Simulation summary

TaRuCN (space group R3m) by DFT (PBEsol) => calculated band-gap energy 0.2 eV
willemite-II silicon nitride (space group I-43d), strained +1.12% in shear between [001] and [110] by DFT (LDA) (remark: doubtful) => me* 0.61 mₑ [expt.: Si3N4 (amorphous): electron mass = 0.5 m_e (film, approximate value)]